At the DFT-HSE06 level, a neutral Sn-site vacancy (3-fold site) in lead cadmium tin sulfide PbCdSn2S4 (Pm) (32-atom cell, from the pure elements) (remark: doubtful: it includes the strain energy of another functional's geometry) shows an energy of formation of 0.61 eV.

At the PET-OMAD-S (machine-learned potential) level, a neutral Pt-site vacancy in intermetallic BaPtZn3 (I4mm) (25-atom cell, from the pure elements) shows an energy of formation of 1.77 eV.